Calculated properties

## WSSe (P3m1)
GFN1-xTB (tight binding) results
volume: 17.9 Å³ per atom

## FeNi₅O₆ (C2/m), biaxially strained by +2% in the (001) plane
PBEsol results
remark: not the ground state
calculated energy band gap: 0.00 eV

## Sr₂NbWO₆ (P4/m), at 8 gigapascals
PBEsol results
density of electronic states g(E) within roughly 0.2 eV on either side of the Fermi level: 0.236 states/eV per atom

## Zr₂V₃W₄Mo (Cmm2), +2% uniaxial strain parallel to [010]
LAK results
density of electronic states g(E) within roughly 0.2 eV on either side of the Fermi level: 0.886 states/eV per atom